First-principles data

| Compound | Symmetry | System | Functional | Remark | Change of net moment without 4f moments [μB] |
|---|---|---|---|---|---|
| Tb2Ru2O7 | Fd-3m | neutral Ru vacancy, Ru-rich | r2SCAN | ends as Tb on Ru's site beside a vacancy of Tb | 2 |
| DyCuSn | P63mc | neutral tin vacancy, under tin-rich conditions | r2SCAN | ends as Cu on Sn's site beside a vacancy of Cu | 0.0 |